Calculated properties

r²SCAN+rVV10 run on YAsS [No. 129] finished: ρ_calc = 5.30 g/cc, formation energy with respect to competing phases = 17 meV/atom, cohesive energy = 5.31 eV per atom, DOS at EF = 0.07 per eV per atom
r²SCAN+rVV10 run on CuInSnSe₄ [No. 82] finished: ρ_calc = 5.52 g/cc, formation energy with respect to competing phases = 14 meV/atom, cohesive energy = 3.49 eV per atom [measured: CuInSnSe4 (tetragonal): density 5.7 g/cm³ (experimental)]